formula, system, functional, remark, result
gas-phase reaction Hf(CH3)2Cp2 + SiH(NH2)3 → HfH(CH3)Cp2 + Si(CH3)(NH2)3, second reactant: a molecular model of a hydride on nitride; surface modeled: silicon nitride, PW6B95-D3(BJ)//ωB97X-D3(BJ), not checked against measurements, "activation enthalpy at 298 K (from separated reactants, singlet path) 61.2 kJ/mol"
exchange reaction Pt(CH2CHCH2)2(g) + Al(CH3)3(g) → Pt(CH2CHCH2)(CH3)(g) + Al(CH2CHCH2)(CH3)2(g), -, ωB97M-V//ωB97X-D3(BJ), not checked against measurements; the saddle lies below the separated products, "activation enthalpy at 298 K (from separated reactants, singlet path) 20.4 kJ/mol"
gas-phase H2O oxidative addition at the iridium center of [Ir(acac)(CO)] affording [IrH(acac)(OH)(CO)], acac: acetylacetonate, ωB97M-V//ωB97X-D3(BJ), this method missed its lab check on activation energies, "activation enthalpy at 298 K (from separated reactants, singlet path) -46.4 kJ/mol"
reaction Rh(acac) + SiH2Cl2 → Rh(SiH2Cl)(acac)Cl in the gas phase, acac: acetylacetonate, r²SCAN-D4//ωB97X-D3(BJ), the same calculation in ωB97M-V missed its lab check on activation energies; a ground state's spin is unsure, "activation enthalpy at 298 K (from separated reactants, triplet path) -116.8 kJ/mol"